DFT results

With r2SCAN+rVV10, we obtain for the etch step (*O)(*Si)(*SiH)SiH + HCl(g) → (*O)(*Si)SiHCl + *SiH2 (HCl breaking the Si-Si dimer bond; O inserted in one of its back bonds) on dimer-reconstructed Si(100)-(2×1) surface with each dimer atom capped by one H (cell area 1.18 nm²) a ΔZPE of activation from the adsorbed state of -0.07 eV, a zero-point correction to the apparent activation barrier, measured from the separated reactants of -0.03 eV, a ΔZPE_ads (before reaction) of 0.05 eV and a ΔZPE of reaction (separated reactants → product) of 0.07 eV.
Calculations on the reaction O-Hf(MeCp)2(OMe)* + H2O + H2O → O-Hf(MeCp)2(OH)* + MeOH + H2O (co-reactant's ligand exchange; following O-H* + Hf(MeCp)2Me(OMe) → O-Hf(MeCp)2(OMe)* + CH4; the grafted Hf is bonded to one O of the surface) on α-cristobalite SiO2(101) with 4.9 single silanols per nm² (1.63 nm² cell) with r2SCAN+rVV10 yield a zero-point vibrational energy (ZPVE) correction to the barrier height, measured from the adsorbed state of -0.07 eV, a ΔZPE of the transition state relative to the separated reactants of 0.14 eV, a zero-point correction to the co-adsorption energy of both molecules before reaction of 0.22 eV and a zero-point energy correction to the reaction energy from the separated reactants to the separated products of 0.03 eV.